{"formula": "Na2Mn2(C2O4)(SO3)2·2H2O", "sg": "C2/c", "xc": "r2SCAN+U+rVV10", "shortest H–O distance [Å]": 0.98, "shortest C–O distance [Å]": 1.25, "shortest S–O distance [Å]": 1.53, "shortest Mn–O distance [Å]": 2.14, "shortest Na–O distance [Å]": 2.31}